Calculated properties

When the (101) surface of Co2ZnAl3 (P4/mmm) (8.2 Å film) is calculated with GGA-PBEsol, the mean NN distance is 2.421 Å, the slab thickness between the outermost nuclei is 7.546 Å and the shortest interatomic distance is 2.332 Å.

When the (1 0 0) surface of CaBi2F8 (#139) (film 8.4 angstroms in thickness) is calculated with HSE06, the mean NN distance is 2.177 Å, the slab thickness between the outermost nuclei is 8.248 Å and the shortest interatomic distance is 2.111 Å.

We ran HSE06 on the (0001) surface of Fr2RbSb (P63/mmc) (12.0 Å film) and found that its mean NN distance is 3.933 Å, its slab thickness between the outermost nuclei is 10.32 Å and its shortest interatomic distance is 3.745 Å.

When the (11-20) surface of InGa3BP5 (#160) (film 7.6 angstroms in thickness) is calculated with HSE06, the mean NN distance is 2.237 Å, the slab thickness between the outermost nuclei is 6.862 Å and the shortest interatomic distance is 1.912 Å.

We ran GGA-PBEsol on the (1 0 0) surface of Fe4Pd4Ni5 (#87) (film 14.0 angstroms in thickness) and found that its mean NN distance is 2.452 Å, its slab thickness between the outermost nuclei is 13.12 Å and its shortest interatomic distance is 2.328 Å.

When the (10-10) surface of TiPdIn (#189) (film 17.6 angstroms in thickness) is calculated with GGA-PBEsol, the mean NN distance is 2.723 Å, the slab thickness between the outermost nuclei is 16.34 Å and the shortest interatomic distance is 2.665 Å.

We ran r²SCAN on the (1 0 0) surface of orthorhombic calcium ferrate(IV) (film 5.3 angstroms in thickness) and found that its mean NN distance is 1.910 Å, its slab thickness between the outermost nuclei is 4.524 Å and its shortest interatomic distance is 1.709 Å.

When the (10-10) surface of CaY2Cu6 (#191) (film 18.8 angstroms in thickness) is calculated with r²SCAN, the mean NN distance is 2.598 Å, the slab thickness between the outermost nuclei is 16.80 Å and the shortest interatomic distance is 2.395 Å.

When the (100) surface of InAlSe2 (I4/mcm) (8.1 Å film) is calculated with r²SCAN, the mean NN distance is 2.504 Å, the slab thickness between the outermost nuclei is 6.554 Å and the shortest interatomic distance is 2.385 Å.

When a (111)-oriented film of Y2Ni6B (thickness ≈ 9 Å, indices referred to the ordered cell, Dy substituted for the outermost Y) is calculated with GGA-PBEsol, the mean NN distance is 2.146 Å, the distance between the outermost atomic planes is 7.280 Å and the first-neighbor distance from a substitutional site to the film's host atoms is 2.772 Å.

We ran HSE06 on the (1 0 0) surface of ordered Ga0.6Al0.4P (#5) (film 12.9 angstroms in thickness) and found that its mean NN distance is 2.353 Å, its slab thickness between the outermost nuclei is 12.50 Å and its shortest interatomic distance is 2.275 Å.

We ran r²SCAN on the (11-20) surface of PdAu3Sn6 (P3m1) (4.5 Å film) and found that its mean NN distance is 2.724 Å, its slab thickness between the outermost nuclei is 2.706 Å and its shortest interatomic distance is 2.676 Å.

When the (1 0 0) surface of Al5NP3As (#44) (film 5.6 angstroms in thickness) is calculated with GGA-PBEsol, the mean NN distance is 2.216 Å, the slab thickness between the outermost nuclei is 4.542 Å and the shortest interatomic distance is 1.875 Å.

We ran r²SCAN on the (1 0 0) surface of HfNbAg (#129) (film 6.8 angstroms in thickness) and found that its mean NN distance is 2.811 Å, its slab thickness between the outermost nuclei is 5.263 Å and its shortest interatomic distance is 2.764 Å.

When a (110) film of LaSc2Al3 (about 12 Å thick (on the ordered crystal's own axes), with Ga for the outermost Al) is calculated with GGA-PBEsol, the mean NN distance is 2.921 Å, the distance between the outermost atomic planes is 10.16 Å and the first-neighbor distance from a substitutional site to the film's host atoms is 2.807 Å.

When the (11-20) surface of Pt2NiGe4 (#166) (film 7.8 angstroms in thickness) is calculated with r²SCAN, the mean NN distance is 2.404 Å, the slab thickness between the outermost nuclei is 6.394 Å and the shortest interatomic distance is 2.305 Å.

We ran HSE06 on the (010) surface of Bi2S2Se (Immm) (11.1 Å film) and found that its mean NN distance is 2.636 Å, its slab thickness between the outermost nuclei is 8.490 Å and its shortest interatomic distance is 2.552 Å.

We ran HSE06 on the (0 0 1) surface of LaVO4 (lanthanum vanadate) (#88) (film 14.8 angstroms in thickness) and found that its mean NN distance is 1.829 Å, its slab thickness between the outermost nuclei is 13.67 Å and its shortest interatomic distance is 1.671 Å.

When the (1 0 1) surface of W5Mo (#123) (film 12.0 angstroms in thickness) is calculated with r²SCAN, the mean NN distance is 2.665 Å, the slab thickness between the outermost nuclei is 10.61 Å and the shortest interatomic distance is 2.582 Å.

We ran r²SCAN on the (10-10) surface of TiMoN2 (#164) (film 7.4 angstroms in thickness) and found that its mean NN distance is 2.072 Å, its slab thickness between the outermost nuclei is 6.194 Å and its shortest interatomic distance is 1.973 Å.

When the (0 0 1) surface of SrPd4Si2 (#136) (film 7.5 angstroms in thickness) is calculated with r²SCAN, the mean NN distance is 2.513 Å, the slab thickness between the outermost nuclei is 6.276 Å and the shortest interatomic distance is 2.392 Å.

We ran r²SCAN on the (1 0 0) surface of Co3Pd (#139) (film 5.4 angstroms in thickness) and found that its mean NN distance is 2.520 Å, its slab thickness between the outermost nuclei is 3.869 Å and its shortest interatomic distance is 2.490 Å.

When the (1 1 0) surface of AgCuSn (#216) (film 6.4 angstroms in thickness) is calculated with r²SCAN, the mean NN distance is 2.613 Å, the slab thickness between the outermost nuclei is 4.314 Å and the shortest interatomic distance is 2.600 Å.

When the (1 1 0) surface of Ta2MoPd (#123) (film 4.6 angstroms in thickness) is calculated with r²SCAN, the mean NN distance is 2.582 Å, the slab thickness between the outermost nuclei is 2.096 Å and the shortest interatomic distance is 2.550 Å.